First-principles data

Within transition-state theory on r²SCAN+rVV10, the reaction MoOCl4 → MoCl4* + O* at a full inhibitor layer of aniline (bound by aniline → C6H6N* + ½ H2; 2.6 per nm²) on bare Mo(110) surface (1.54 nm² surface unit cell, gas-phase pressure of 10 Pa) (remark: not checked against measurements; each molecule is taken to wait as the bound ion; from a constrained structure, not a true saddle; the adsorbed precursor is ionized, so this holds only at about one per cell; the product can fall back, so it assumes a further step that takes 1 s; with estimated vibrations) is found to have a lg(r_net / s⁻¹) per site, competing pathways excluded, T = 250 °C of -2.0, a lg(r_net / s⁻¹) per site, competing pathways excluded, T = 400 °C of -1.6 and a lg(r_net / s⁻¹) per site, competing pathways excluded, T = 550 °C of -1.5.
Within r²SCAN ΔSCF on r²SCAN+rVV10 geometries, a C atom (bonded to 2 H, N and C) of intact adsorbed BuNH2 on Ru(0001), with a full layer of H in fcc hollows (coverage 0.99 per nm²) (remark: its lab check passed, but had no case like this; the hole is probably overscreened in this small cell) is found to have an E_B(C 1s) (E_F = 0, calibrated to one experimental line) of 285.85 eV.
Within rev-vdW-DF2, adsorbed Al(C2H5)3 on the aluminum-terminated (001) surface of θ-phase CuAl2 already carrying 4.1 C2H5 per square nanometer (slab cell with a surface area of 1.46 nm²) (remark: the surface itself rearranges) is found to have a net QTAIM charge on the adsorbate of -0.01 e, a Δφ on adsorption of 0.21 eV and an ω_max of the adsorbate (harmonic) of 2995 cm^-1.
An H atom (neighbours Zn at 1.69 Å (which has 3 O), Zn at 1.79 Å (3 O); nearest O at 2.84 and 2.84 Å) at an O vacancy holding one H (charge +1; as H on metal; the missing O was bonded to 1 In and 3 Zn; nearest metals Zn at 1.9 Å, Zn at 2.0 Å, In at 2.3 Å, Zn at 2.4 Å and Zn at 3.1 Å) in amorphous In-Zn oxide (In:Zn = 1:3) was studied in r2SCAN meta-GGA (remark: such values missed their lab check, which had only other elements; a learned potential made the glass; the sign means little, as η is near 1), where its quadrupolar coupling C_Q(²H) equals 0.036 MHz and its electric field gradient asymmetry parameter equals 0.94.